We ran ωB97X-D3(BJ) on the reactant complex of the gas-phase reaction Hf(N(CH3)2)3Cp + Si(NH2)4 → Hf(N(CH3)2)2(NH2)Cp + Si(NH2)3(N(CH3)2) (singlet; second reactant: a molecular model of an amino group; surface modeled: silicon nitride) and found that its scissile Hf–N bond distance is 2.06 angstrom, its hafnium-nitrogen bond order from Mayer analysis for the bond that the reaction breaks is 0.97, its scissile Si–N bond distance is 1.71 angstrom, its silicon-nitrogen bond order from Mayer analysis for the bond that the reaction breaks is 1.22, its d(Hf–N) for the bond formed by the reaction is 3.91 angstrom and its Hf-N MBO (bond formed on reaction) is 0.07.
We ran ωB97X-D3(BJ) on the transition state of the gas-phase protolysis Hf(N(CH3)2)4 + (CH3)3CNH2 → Hf((CH3)3CNH)(N(CH3)2)3 + HN(CH3)2 (along the singlet reaction coordinate) and found that its distance between the Hf and N atoms of the bond being broken is 2.29 angstrom, its Mayer bond index of the breaking Hf···N bond is 0.57, its distance between the H and N atoms of the bond being broken is 1.31 angstrom, its Mayer bond index of the breaking H···N bond is 0.41, its interatomic distance R(Hf-N) of the incipient bond is 2.32 angstrom and its Mayer bond order (MBO) of the Hf–N bond being formed is 0.57.